First-principles data

PBEsol gives Ga2AsSb [P-4m2] a lattice constant a of 4.183 Å, a lattice constant c of 11.76 Å, a density of 5.425 g/cm³, a mean distance to the nearest neighbour of 2.543 Å, a shortest distance from Ga to its first shell of neighbours of 2.499 Å and a longest distance from Ga to its first shell of neighbours of 2.616 Å.
PBEsol predicts that CuZn₂O₃ [R3, #146] (at 5 GPa) has a calculated band gap of 0.00 eV.
PBE gives TaTi3Si3Ge [Pmm2] (remark: doubtful: it includes the strain energy of another functional's geometry) an energy of formation of -0.42 eV per atom.
PBE+D3 gives L12 LiAl₃ (+1.5% uniaxial strain along [111]) a density of states within about 0.2 eV of the Fermi level of 0.311 states/eV per atom, a mean Fermi velocity of 11.91 10⁵ m/s, an energy relative to the unstrained cell of 0.935 meV/atom and a uniaxial stress, positive in tension of 1.433 GPa.
HSE06 predicts that Ga2AlAs2Sb [I-4m2] (-0.5% biaxial strain in the (001) plane) has a calculated band gap of 0.98 eV.
LDA predicts that Re₂S₂SeTe [P3m1, #156] has a density of states within about 0.2 eV of the Fermi level of 0.789 states/eV per atom.
PET-OMat-S (machine-learned potential) gives Ti3Hf5C4 [P3m1] a lowest optical phonon at the zone centre (negative if imaginary) of 29.48 cm⁻¹.
PBEsol predicts that Ti₃Nb₃Al₂C₄ [P3m1, #156] (+0.5% biaxial strain in the (0001) plane) has a volume of 12.8 Å³ per atom.